A surface Ru atom (bonded to 9 Ru, and to C of the adsorbate; level with the adsorbate-free surface's top heavy atom; one of 4 alike) beside reacted Pt(MeCp)Me3 (split into C2H6Pt (on Ru), C6H7 (on Ru) and CH3 (on Ru)) on bare Ru(0001) surface (surface coverage 0.99 nm⁻²) was studied in PBEsol ΔSCF on r2SCAN+rVV10 geometries (remark: its lab check passed, but had no case like this; other products may be lower), where its core-level Ru 3d5/2 binding energy (from the Fermi level, calibrated to one measured line) equals 279.76 eV and its core-level Ru 3d5/2 binding-energy shift (relative to the substrate's own line) equals -0.24 eV.
the aqueous cleavage of the Si-O bond of Si(OH)3-OSi(OH)3 (a cluster model of SiO2) by F⁻ with NH4⁺ (3 further explicit waters, etchant at 1 mol/L, its parts already together, associative path) was studied in ωB97M-V/SMD//B3LYP-D4 (remark: this method missed its lab check), where its electronic energy of the reactant complex relative to the separated reactants equals -76.8 kJ/mol, its electronic energy of the first transition state relative to the separated reactants (Si-F forms) equals -55.2 kJ/mol, its electronic energy of the intermediate relative to the separated reactants (adduct) equals -74.7 kJ/mol, its electronic energy of the second transition state relative to the separated reactants (Si-O breaks) equals -30.3 kJ/mol and its electronic energy of the product complex relative to the separated reactants equals -53.5 kJ/mol.
Within r2SCAN-D4//ωB97X-D3(BJ), gaseous CF3CO (name: trifluoroacetyl radical) is found to have an adiabatic ionization energy of 8.73 eV.
gaseous CHFBr (name: bromofluoromethyl radical) was studied in B2GP-PLYP-D3(BJ)//ωB97X-D3(BJ), where its adiabatic ionization energy equals 8.29 eV.
9R lithium metal was studied in TASK (remark: not checked against measurements), where its Fermi surface area summed over both spins equals 31.2 Å⁻², its mean Fermi velocity equals 10.8 ×10⁵ m/s and its density of states at the Fermi level equals 0.400 states/(eV atom).
Al(C$_{2}$H$_{5}$)$_{3}$Br* ⟶ Al(C$_{2}$H$_{5}$)$_{3}$* + Br* at the Al-terminated (110) facet of γ-phase TiAl was studied in optB88-vdW//rev-vdW-DF2 (remark: the same calculation in rev-vdW-DF2 missed its lab check), where its activation barrier from the adsorbed reactant equals 0.43 eV.
Within DLPNO-CCSD(T)/CBS//B3LYP-D4 plus ωB97M-V/SMD solvation, aqueous Si–O hydrolysis (cluster: Si(OH)$_{3}$-OSiH$_{3}$, model for: SiO$_{2}$, reagent: H2O, assisting species: H$_{3}$PO$_{4}$) (3 extra explicit H2O, [etchant] = 1 M, associative pathway) (remark: this method missed its lab check) is found to have a Gibbs energy barrier at 25 °C (largest rise from the reactants or any minimum reached first) of 95.5 kJ/mol and a log10 of the Eyring rate per bond in s⁻¹ (25 °C, 1 mol/L of etchant) of -3.9.
Within RPBE, CuBe$_{2}$ (Fd-3m) (remark: not checked against measurements) is found to have an electron-phonon coupling constant λ of 0.182, a transport electron-phonon coupling constant λ_tr of 0.196 and a logarithmic average phonon energy ω_log of 36.1 meV.